Simulation summary

* surface reaction Ti(C2H5)Cl3_ads + H_ads → TiCl3_ads + C2H6_ads on Al-terminated Al3Ti(110): harmonic transition-state theory on r²SCAN+rVV10//rev-vdW-DF2 (remark: the same calculation in rev-vdW-DF2 missed its lab check on barriers; may include the slab's own magnetism) log10 of the backward rate constant in site⁻¹ s⁻¹ at 300 °C and unit coverages 1.5
* reaction Cu(acac)2* → Cu(acac)* + acac* on Al-terminated θ-CuAl2(001), acac: acetylacetonate: harmonic transition-state theory on r²SCAN+rVV10//rev-vdW-DF2 (remark: the same calculation in rev-vdW-DF2 missed its lab check on barriers; the surface itself rearranges; the saddle has no imaginary mode on a rigid slab; it probably has a faster way to split) log10 of the backward rate constant in site⁻¹ s⁻¹ at 300 °C and unit coverages -2.1
* surface reaction MoO2F2* + B* ⟶ MoO2F* + BF* on the Mo(110) slab: harmonic transition-state theory on r²SCAN+rVV10//rev-vdW-DF2 (remark: the same calculation in rev-vdW-DF2 missed its lab check on barriers; the barrier may be too low, as DFT didn't follow the whole path) log10 of the backward rate constant in site⁻¹ s⁻¹ at 300 °C and unit coverages 2.3
* reaction HiPr-amd* → iPr-amd* + H* on Al/Co-terminated CoAl(110), HiPr-amd: N,N'-diisopropylacetamidine, iPr-amd: N,N'-diisopropylacetamidinate: harmonic transition-state theory on rev-vdW-DF2 (remark: this method missed its lab check on barriers) log10 of the backward rate constant in site⁻¹ s⁻¹ at 300 °C and unit coverages 1.5, log10 of the reaction probability per incident gas molecule at 300 °C 0.0
* surface reaction CNH2* → CNH* + H* on the Si-terminated PtSi(011) surface (axes b < a < c): harmonic transition-state theory on rev-vdW-DF2 (remark: this method missed its lab check on barriers) log10 of the backward rate constant in site⁻¹ s⁻¹ at 300 °C and unit coverages 4.1
* Si3H8_ads + Cl_ads → SiH3SiH2SiH2_ads + HCl_ads over IrSi(011) with Si termination (cell axes b < a < c): harmonic transition-state theory on rev-vdW-DF2 (remark: this method missed its lab check on barriers; an adsorbate has partly split; only an estimate, as no saddle converged; further bonds break past the saddle) log10 of the backward rate constant in site⁻¹ s⁻¹ at 300 °C and unit coverages 4.1
* the reaction Al(Me-amd)(CH3)2* → Al(CH3)2* + Me-amd* on Ru(0001), Me-amd: N,N'-dimethylacetamidinate: harmonic transition-state theory on r²SCAN+rVV10//rev-vdW-DF2 (remark: the same calculation in rev-vdW-DF2 missed its lab check on barriers) log10 of the backward rate constant in site⁻¹ s⁻¹ at 300 °C and unit coverages 9.3, log10 of the reaction probability per incident gas molecule at 300 °C 0.0
* hydrogen transfer from adsorbed CH2OH to the Si-terminated (10-11) surface of hexagonal MoSi2 to form adsorbed CHOH: harmonic transition-state theory on r²SCAN+rVV10//rev-vdW-DF2 (remark: the same calculation in rev-vdW-DF2 missed its lab check on barriers) log10 of the backward rate constant in site⁻¹ s⁻¹ at 300 °C and unit coverages 4.7
* the reaction iPr-dad* → 2 CH3CH(CH3)NCH* on Ni/Si-terminated NiSi(111), iPr-dad: 1,4-diisopropyl-1,4-diazabutadiene: harmonic transition-state theory on optB88-vdW//rev-vdW-DF2 (remark: the same calculation in rev-vdW-DF2 missed its lab check on barriers; the barrier may be too low, as DFT didn't follow the whole path) log10 of the backward rate constant in site⁻¹ s⁻¹ at 300 °C and unit coverages 6.5, log10 of the reaction probability per incident gas molecule at 300 °C 0.0
* the reaction Mo(NH)Br4* → MoBr4* + NH* on Mo/N-terminated β-Mo2N(001): harmonic transition-state theory on r²SCAN+rVV10//rev-vdW-DF2 (remark: the same calculation in rev-vdW-DF2 missed its lab check on barriers; may include the slab's own magnetism; further bonds break past the saddle) log10 of the backward rate constant in site⁻¹ s⁻¹ at 300 °C and unit coverages -3.6
* the reaction Ti(CH3)Cl2* → Ti(CH3)Cl* + Cl* on Si-terminated C54-TiSi2(111): harmonic transition-state theory on r²SCAN+rVV10//rev-vdW-DF2 (remark: the same calculation in rev-vdW-DF2 missed its lab check on barriers) log10 of the backward rate constant in site⁻¹ s⁻¹ at 300 °C and unit coverages 10.0
* Zn(C2H5)Cl* → Zn(C2H5)* + Cl* on Rh(111): harmonic transition-state theory on optB88-vdW//rev-vdW-DF2 (remark: the same calculation in rev-vdW-DF2 missed its lab check on barriers; no saddle, as the path falls straight to the products; a reactant or product has no intact minimum) log10 of the backward rate constant in site⁻¹ s⁻¹ at 300 °C and unit coverages 10.0